DFT-r2SCAN gives cubic Ir3Ge7 (space group Im-3m) a plasma frequency of 1.21 eV, a rms Fermi velocity of 3.79 ×10⁵ m/s and a resistivity times mean free path of 135 ×10⁻¹⁶ Ω m².

DFT-r2SCAN predicts that monoclinic YCu2Sn2 (space group C2/m) has a reflectance (450 nm) of 52 %, a reflectance (550 nm) of 56 %, a reflectance (633 nm) of 56 % and a reflectance (650 nm) of 55 %.

DFT-r2SCAN predicts that Sc6Co2Ir (space group Immm) has a formation energy of -0.39 eV per atom.

DFT-r2SCAN predicts that monoclinic La4PdO7 (space group C2/m) has an electrons per atom (filled shells, O 2p) of 4.8 and a band centre from the valence band top (filled shells, O 2p) of -2.16 eV.